Calculated properties

## diamond cubic Si (Fd-3m), Pd on Si's site next to interstitial H, charge 0, spin 1/2, about C1 symmetry, nucleus: Si with 4 Si at 2.35 to 2.36 Å, 3.85 Å from the atom with the most spin
DD-PBE0 on HSE06 geometries results
∫(ρ↑ − ρ↓) dV over the atom's Voronoi cell: 0.027 electrons